Simulation summary

Within DFT-PBEsol, a (010) film of Ca3PdCu (slab thickness of about 8 Å, surface indexed in the ordered cell) is found to have a density of states within about 0.2 eV of the Fermi energy of 0.583 states/eV per atom.

The (11-20) face of rhombohedral Y3C2 (space group R-3m, #166) (9.0 Å slab) was studied in DFT-r2SCAN, where its density of states within about 0.2 eV of the Fermi energy equals 0.337 states/eV per atom.

Within DFT-HSE06, rhombohedral Ti3CoS6 (space group R-3, #148) is found to have a density of states within about 0.2 eV of the Fermi energy of 0.506 states/eV per atom.

The (11-20) surface of Hf2WTiC4 (space group R3m) (4.7 Å film) was studied in DFT (LDA), where its density of states within about 0.2 eV of the Fermi energy equals 0.498 states/eV per atom.